Computed values

Q: What does PBE give for silver gold gallium antimonide (Ag3Au3GaSb) (R3m, #160) (using the Ag3Cu3GaSb cell parameters)?
A: The mean nearest-neighbour (NN) spacing is 2.723 Å and the mean radius of the first coordination shell around the gold site is 2.944 Å.

Task: estimate the r2SCAN result for TiTaCu6 (Pmm2) (+1.2% shear strain between [100] and [001]).
Answer: mean nearest-neighbour (NN) spacing 2.524 Å, shortest bond length from Ti to its first coordination sphere 2.565 Å and longest Ti bond length in the first coordination shell 2.753 Å

Q: What does PW91 give for ScCoSi (Pnma) (-2.25% uniaxial strain along [100]) (remark: doubtful: the average over energy may be far from the value at the Fermi level itself, and can even change the other way)?
A: The DOS near E_F (about ±0.4 eV) is 0.530 states/eV per atom.

Q: What does MACE-MPA-0 (machine-learned potential) give for Sb2RuFeO6 (C2/m, #12) (remark: without LO-TO splitting)?
A: The highest phonon wavenumber at q = 0 (without LO–TO splitting) is 637 cm-1.